{"compound": "a-InGaZnO4 (cooling rate 3 K/ps)", "system": "O atom (neighbours Zn at 1.97 Å (which has 4 O), Zn at 2.13 Å (5 O), In at 2.18 Å (6 O), In at 2.21 Å (5 O)), defect-free, quenched sample 8", "method": "r²SCAN", "remark": "not checked against measurements; a learned potential made the glass", "O 1s BE shift (initial state only) vs. mean O BE of the defect-free film [eV]": 0.37}